formula & space group & case & functional & remark & result \\
\hline
β-Ga$_2$O$_3$ & C2/m & defect pair of Zr incorporated on the Ga sublattice and Fe incorporated on the Ga sublattice (ZrGa–FeGa), charge +1, spin 5/2, on the Ga site with 6 O at a mean 2.00 Å and the Ga site with 6 O at a mean 2.00 Å, about C1 symmetry, nucleus: Fe with 6 O at 1.92 to 2.18 Å, part of the defect and with the most spin & r²SCAN on HSE06 geometries & - & net spin on the atom (in its Voronoi cell) 4.192 electrons \\
gaseous WO(NMe2) & - & name: (dimethylamido)oxotungsten & binary-encounter-Bethe (BEB) theory on Hartree-Fock orbitals with an ωB97M-V threshold & not checked against measurements & electron-impact ionization rate coefficient (Maxwellian electrons, kT = 2 eV) 4.9e-16 m³/s; electron-impact ionization rate coefficient (Maxwellian electrons, kT = 3 eV) 3.2e-15 m³/s; electron-impact ionization rate coefficient (Maxwellian electrons, kT = 5 eV) 1.9e-14 m³/s \\